DFT results

[rev-vdW-DF2] MgSb2Te4 (space group R-3m): density = 5.92 g/cm³, energy above competing phases = 9 meV/atom
[r2SCAN meta-GGA] AlTa4P (space group P4/mcc): density = 13.32 g/cm³, cohesive energy = 6.96 eV/atom, states at Fermi level = 0.463 per eV per atom
[r2SCAN+rVV10] AgCsTe (space group P213): density = 5.53 g/cm³, cohesive energy = 2.89 eV/atom
[r2SCAN+rVV10] AgRbO2 (space group Cmcm): density = 4.62 g/cm³, energy above competing phases = 9 meV/atom, cohesive energy = 3.20 eV/atom
[r2SCAN+D4] VO3H2 (space group Ima2): density = 3.35 g/cm³, energy above competing phases = 6 meV/atom; vs experiment: VO3H2 (duttonite, C2/c): density = 3.24 g/cm³ (calculated from X-ray cell)
[r2SCAN+rVV10] Hg2Ba3Sb4 (space group C2/m): density = 6.96 g/cm³, energy above competing phases = -15 meV/atom, cohesive energy = 3.05 eV/atom, states at Fermi level = 0.12 per eV per atom
[r2SCAN+rVV10] Cs4ZnGe3Cl12 (space group Cm): density = 3.43 g/cm³, cohesive energy = 3.29 eV/atom
[r2SCAN+rVV10] IrAsS (space group Pca21): density = 10.21 g/cm³, energy above competing phases = -175 meV/atom, cohesive energy = 5.30 eV/atom; vs experiment: IrAsS (pyrite type, Pa-3): density = 10.23 g/cm³ (298 K, X-ray density)
[r2SCAN+rVV10] LiInSiTe4 (space group I-4): density = 4.92 g/cm³, energy above competing phases = 9 meV/atom, cohesive energy = 3.19 eV/atom
[r2SCAN+rVV10] Be2Ni3Y (space group P6/mmm): density = 6.49 g/cm³, energy above competing phases = -21 meV/atom, cohesive energy = 4.92 eV/atom, states at Fermi level = 0.44 per eV per atom
[r2SCAN+rVV10] HgCuSI (space group Pna21): density = 6.81 g/cm³, energy above competing phases = 19 meV/atom, cohesive energy = 2.62 eV/atom; vs experiment: HgCuSI (orthorhombic, low-temperature): density = 6.71 g/cm³
[r2SCAN meta-GGA] LaBN (space group C2/m): density = 6.08 g/cm³, energy above competing phases = 56 meV/atom, cohesive energy = 6.20 eV/atom, states at Fermi level = 0.28 per eV per atom
[r2SCAN+rVV10] ordered Hg0.5Cd0.5S (space group Ibam): density = 6.48 g/cm³, energy above competing phases = 48 meV/atom, cohesive energy = 2.52 eV/atom
[r2SCAN+rVV10] MgCaNa2Sb2 (space group Pmc21): density = 3.56 g/cm³, energy above competing phases = -27 meV/atom, cohesive energy = 2.81 eV/atom
[r2SCAN+D4] GaBrCl (space group C2/m): density = 3.51 g/cm³, energy above competing phases = 0 meV/atom
[r2SCAN meta-GGA] ordered Rb0.5K0.5Cu2Si (space group P3m1): density = 3.84 g/cm³, energy above competing phases = 90 meV/atom, cohesive energy = 3.31 eV/atom, states at Fermi level = 0.45 per eV per atom
[DFT (PBEsol)] SnSrGe2 (space group P4/mmm): density = 6.27 g/cm³, states at Fermi level = 0.34 per eV per atom
[r2SCAN+rVV10] NbKO2 (space group P63/mmc): density = 5.45 g/cm³, energy above competing phases = -22 meV/atom, cohesive energy = 5.74 eV/atom
[r2SCAN meta-GGA] La2MgZrO6 (space group P21/m): density = 6.07 g/cm³, energy above competing phases = 24 meV/atom, cohesive energy = 6.81 eV/atom
[r2SCAN meta-GGA] MoZrCaH6 (space group F-43m): density = 4.58 g/cm³
[r2SCAN+rVV10] Hg2Ti2O9P2 (space group I4/m): density = 4.92 g/cm³, energy above competing phases = 86 meV/atom, cohesive energy = 5.36 eV/atom
[r2SCAN meta-GGA] ordered Na2.5Li0.5Sn (space group I-42d): density = 2.87 g/cm³, energy above competing phases = 52 meV/atom, cohesive energy = 1.90 eV/atom, states at Fermi level = 0.55 per eV per atom
[r2SCAN+rVV10] PdCa2Te (space group R-3m): density = 4.59 g/cm³, energy above competing phases = 199 meV/atom, cohesive energy = 3.93 eV/atom
[r2SCAN meta-GGA] CdK2Ge2F12 (space group P-4): density = 3.54 g/cm³, cohesive energy = 4.04 eV/atom